First-principles data

Compound	System	Functional	Remark	Result
adsorbate-free Al(111)	surface Al atom (bonded to 6 Al, and to O of the adsorbate; 0.3 Å above the adsorbate-free surface's top heavy atom) beside the adsorbed product of the step Cu(acac)2 → Cu(acac)* + acac*, adsorbate coverage of 0.91 per nm²	r²SCAN ΔSCF on r²SCAN+rVV10 geometries	its lab check passed, but had no case like this; the product may have lower forms	E_B(Al 2p3/2) (E_F = 0, calibrated to one experimental line) 73.25 eV; Al 2p3/2 core-level shift with respect to the substrate line 0.60 eV; ΔBE_initial(Al 2p3/2) vs. substrate peak 0.50 eV; relaxation contribution to the Al 2p3/2 chemical shift with respect to the substrate peak 0.10 eV
reaction CH4* → CH3* + H* on Ni-terminated δ-Ni2Si(100) (axes b < a < c) precovered with 7.6 CH3 per nm²	A = 1.05 nm²	RPBE//rev-vdW-DF2	not checked against measurements; the layer rearranges into a higher form than its reference, and a lower one may exist; the search may have missed a lower arrangement of the layer	reaction energy with each species adsorbed separately 2.41 eV
polar orthorhombic (Pca21) Hf0.5Zr0.5O2 with Ag on 6.25% of the cation sites and compensating vacancies on 4.69% of the O sites	σ = 0, Hf15Zr15Ag2O61 SQS (one configuration), homogeneous P reversal through P4_2/nmc	DFT (r2SCAN)	not checked against measurements; the tetragonal structure is distorted	polarization switching barrier 15.6 meV per formula unit; total energy change on polarization reversal with the dopant configuration frozen 13.1 meV per formula unit; ferroelectric polarization P_s along c, half of the total reversal 2P_s 33.3 μC/cm2
interstitial Be in amorphous Ti42Si8N50	relaxation started from the biggest holes in the network, averaged over sites	DFT (r2SCAN)	this method missed its lab check; a learned potential made the glass; single hops understate the barrier to diffusion	energy barrier of the most facile single hop 0.98 eV; solution energy at the saddle point of the lowest-barrier hop, relative to bulk Be 0.44 eV